| Formula | Space group | System | Theory | Vacuum work function [eV] | experimental value |
|---|---|---|---|---|---|
| tetragonal Ta (001) | P4₂/mnm | - | r²SCAN | 3.92 | Ta (Im-3m): work function = 4.15 eV (single crystal, (001) face) |
| NiAuIn (010) | Imma | spin polarization neglected | r²SCAN | 4.18 | - |
| Ti₄SiN₂ (023) | Cmcm | - | r²SCAN | 3.56 | - |
| Hf2Be2In | P4/mbm | (310) surface | r²SCAN | 4.26 | - |
| Au₂Cd₃ (011̄8) | R3̄m | - | r²SCAN | 4.05 | - |
| TiCrAs2 | P-3m1 | (10-12) surface | r²SCAN | 4.63 | - |
| EuMn2O5 | Pbam | (201) surface | r²SCAN | 4.76 | - |
| Tb₅HgSe₄ (001) | I4/m | - | r2SCAN+rVV10 | 3.07 | - |
| Hf₇N (0001) | R3̄ | - | r²SCAN | 4.43 | - |
| YZr₂N₃ (011̄3) | P3̄m1 | - | LDA | 2.59 | - |
| PtZnSn (110) | F4̄3m | - | r²SCAN | 4.53 | - |
| AlB2-type CrB2 | P6/mmm | (10-11) surface, no spin | r²SCAN | 5.10 | CrB2 (P6/mmm): work function = 3.36 eV (thermionic constant term, thermionic emission) |